First-principles data

Cs₃GeTe₃ (#12) | PBE | net spin moment 0.00 Bohr magnetons per atom
Sr₂PdTl (#225) | PBE | net spin moment 0.00 Bohr magnetons per atom
LiTi₃N (#221) | PBE | net spin moment 0.00 Bohr magnetons per atom
Cs₂NaBiI₆ (#87) | r2SCAN+rVV10 | net spin moment 0.00 Bohr magnetons per atom
LiAlP₂O₇ (#4) | HSE06 | net spin moment 0.00 Bohr magnetons per atom
SrCa₃MnO₅ (#11) | r2SCAN+U | net spin moment 0.00 Bohr magnetons per atom
ScTiAs (#139) | PBE | net spin moment 0.00 Bohr magnetons per atom
defect chalcopyrite HgGa₂S₄ | r2SCAN+rVV10 | net spin moment 0.00 Bohr magnetons per atom
(H₂SO₄)₂(N₃S₄)(HSO₄) (#1) | r2SCAN+D4 | net spin moment 0.00 Bohr magnetons per atom
Ba₃Ir₂H₁₂ (#164) | r2SCAN | net spin moment 0.00 Bohr magnetons per atom
LiCuPt₆O₈ (#200) | r2SCAN (remark: the magnetic order is undecided) | net spin moment 0.00 Bohr magnetons per atom
CuMoI4 (Pmc21) | r2SCAN+rVV10 | net spin moment 0.00 Bohr magnetons per atom
Sr₅Fe₆O₁₈ (#71) | r2SCAN | net spin moment 0.77 Bohr magnetons per atom
BaFe₅O₇ (#1) | r2SCAN+U | net spin moment 0.31 Bohr magnetons per atom
VReB₂ (#38) | PBE | net spin moment 0.00 Bohr magnetons per atom
Sc₂Co₈Ni₁₃B₆ (#225) | PBEsol | net spin moment 0.27 Bohr magnetons per atom
La₂NiFeO₆ (#51) | r2SCAN+U (remark: the magnetic order is undecided) | net spin moment 0.60 Bohr magnetons per atom
Ba₃Tm₂O₆ (#63) | HSE06 (remark: 4f moments left out) | net spin moment 0.00 Bohr magnetons per atom
CaTa₂O₆ (#15) | PBE | net spin moment 0.00 Bohr magnetons per atom
KFe₄RuO₈ (#162) | r2SCAN+U | net spin moment 0.07 Bohr magnetons per atom
LiOs (#187) | r2SCAN | net spin moment 0.00 Bohr magnetons per atom
Zr₄Pt₃Be₂Si₃ (#6) | r2SCAN | net spin moment 0.00 Bohr magnetons per atom
CdSeO₃ (#62) | PBE | net spin moment 0.00 Bohr magnetons per atom
As (#164) | r2SCAN | net spin moment 0.00 Bohr magnetons per atom